First-principles data

formula	space group	case	theory	remark	result
AsIn₄N₃	P3m1	under uniaxial strain of -3.6% in the [0001] direction	r2SCAN+D3(BJ)	doubtful	elastic strain energy 10.59 meV/atom
Ag₂Pt₃	P3̄m1	-	HSE	-	mean atomic volume 15.9 Å^3/atom
Mo₄Ta₂W₃	P3̄m1	-	HSE	doubtful: it includes the strain energy of another functional's geometry	heat of formation -0.14 eV per atom
KNa₂RbSe₂	P4mm	-	PET-OMat-S+D3(BJ) (machine-learned potential)	-	mean atomic volume 29.1 Å^3/atom
Ga₃In₃P₄Sb₂	P3m1	-	r²SCAN	-	heat of formation -0.28 eV per atom
Nb₃P₄V	P3m1	-	r²SCAN	-	bulk modulus B 176 GPa
Br₂ClHRb₄	P2/m	-	SOGGA	-	calculated E_gap 3.49 eV
BaCaH₂N₂	I4₁md	-	GGA-PBEsol	-	average electronic part of the relative permittivity 5.026; long-wavelength refractive index n_∞ averaged over polarisation directions 2.242
PbSiSnSr₂	Pm	-1.2% (010) biaxial strain	r2SCAN+SOC	-	density of states N(E) averaged over approximately E_F ± 0.2 eV 0.321 states/eV per atom; elastic strain energy 2.784 meV/atom; mean in-plane stress (negative in compression) -1.154 GPa
ClF₅Sn₂	I4mm	-	GGA-PBEsol	-	heat of formation -2.16 eV per atom
ordered AlP₀.₇₅As₀.₂₅	P4̄m2	under uniaxial strain of -1.6% in the [100] direction	GGA-PBEsol	without LO-TO splitting	highest-frequency Γ mode without LO–TO splitting 464 cm-1
La₄O₈Pd₃	I4/mmm	+1.6% (001) biaxial strain	MACE-MPA-0 (machine-learned potential)	-	wavenumber of the lowest-lying optical phonon at the Brillouin zone centre (negative if imaginary) -49.23 cm-1
pyrite-type GeN2	Pa-3	+1% biaxial strain in the (001) plane	r2SCAN+D3(BJ)	-	elastic strain energy 3.269 meV/atom; mean in-plane stress (negative in compression) 6.037 GPa
Mg3BN3	P4/mmm	-	WC	doubtful: it includes the strain energy of another functional's geometry	heat of formation -0.88 eV per atom
monoclinic As₂Co	-	under uniaxial strain of -0.5% in the [010] direction	GGA-PBEsol	-	elastic strain energy 0.392 meV/atom; axial stress under uniaxial loading (tensile positive) -1.681 GPa
KLi₂O₄V	I4̄2m	-	SOGGA11	doubtful: it relaxed to a cell whose proportions differ from the given one's by over 8%	wavenumber of the lowest-lying optical phonon at the Brillouin zone centre (negative if imaginary) -57.96 cm-1; average electronic part of the relative permittivity 2.837; long-wavelength refractive index n_∞ averaged over polarisation directions 1.684; signed birefringence (n_ε − n_ω) 0.029